{"compound": "La5YGe4", "space_group": "R-3", "method": "DFT (r2SCAN)", "calculated electronic band gap [eV]": 0.0}
{"compound": "FeIr2Zn", "space_group": "Fm-3m", "method": "DFT (r2SCAN)", "density [g cm⁻³]": 15.60, "formation energy ΔEcp relative to the most competing phases [meV/atom]": -22, "cohesive energy [eV/atom]": 5.34, "density of states at the Fermi level [per eV per atom]": 0.28}
{"compound": "Ni3InP5", "space_group": "P21", "method": "r2SCAN+rVV10", "total magnetic moment per atom [μB/atom]": 0.0}
{"compound": "CdZnS2", "space_group": "Pmn2_1", "method": "hybrid DFT (HSE06)", "total magnetic moment per atom [μB/atom]": 0.0}
{"compound": "Mo2MnB4(015)", "space_group": "Immm", "method": "DFT (r2SCAN)", "surface energy γ [J/m²]": 2.2}
{"compound": "LaGa3O6", "space_group": "P2_1/c", "method": "DFT (r2SCAN)", "density [g cm⁻³]": 6.51, "formation energy ΔEcp relative to the most competing phases [meV/atom]": 65, "cohesive energy [eV/atom]": 5.41}
{"compound": "Ca3Ag4Si3", "space_group": "Amm2", "method": "DFT (r2SCAN)", "E_form [eV/atom]": -0.3}
{"compound": "CaMoO3", "space_group": "P-1", "method": "DFT (r2SCAN)", "E_form [eV/atom]": -2.5, "measured": "CaMoO3 (Pnma): formation enthalpy -296 kcal/mol, or -2.57 eV/atom (298 K)"}